1. ZrB₂ (space group P6/mmm), AlB₂-type crystal, [0001] shear loading on (112̄0), cell otherwise free to relax: r2SCAN meta-GGA Zr-B bond length (most elongated bond of this type) under a shear strain of 17.5% 2.780 Å, Zr-B bond length (most elongated bond of this type) under a shear strain of 21% 2.834 Å